Computed values

Crystal & Case & Functional & Remark & ¹⁷O C_Q [MHz] & Quadrupolar asymmetry \\
\hline
amorphous In-Ga-Zn-O (In:Ga:Zn = 2:1:1) & O atom (bonded to 2 In and 1 Ga; 3.32 Å from the defect) at an O vacancy (charge 0; the missing O was bonded to 2 In and 2 Zn; nearest metals Zn at 1.6 Å, Zn at 1.9 Å, In at 2.1 Å, In at 2.5 Å and Ga at 3.4 Å) & DFT-r2SCAN & such values missed their lab check; a learned potential made the glass & 5.04 & 0.13 \\
amorphous In-Ga-Zn-O (In:Ga:Zn = 1:4:1) & O atom (bonded to 2 Ga and 1 Zn; 2.77 Å from the defect) at an O vacancy (charge 0; the missing O was bonded to 1 In and 2 Ga; nearest metals In at 1.1 Å, Ga at 1.5 Å, Ga at 3.2 Å, Ga at 3.3 Å and Ga at 3.4 Å) & DFT-r2SCAN & such values missed their lab check; a learned potential made the glass; includes a lasting rearrangement of the glass & 5.97 & 0.72 \\